First-principles data

[DD-PBE0 on HSE06 geometries] baddeleyite-type hafnium(IV) oxide, Nb-F pair (Nb_Hf–F_i), charge +1, spin 1/2, about C1 symmetry, nucleus: Hf with 7 O at 2.04 to 2.24 Å, 4.23 Å from the atom with the most spin (remark: the isotropic part lacks core polarization): A_iso(¹⁷⁷Hf) = 10.7 MHz, axial part (A∥ − A_iso)/2 of the ¹⁷⁷Hf hyperfine tensor = 2.45 MHz